Calculated properties

TM run on ordered MgGe2TeS0.5Se1.5 [#8] (remark: doubtful: it includes the strain energy of another functional's geometry) finished: excess enthalpy over a mechanical mixture of Cm Mg2Ge4S3Se3 and Cm Mg2Ge4Te3Se3 = -9.434 meV/atom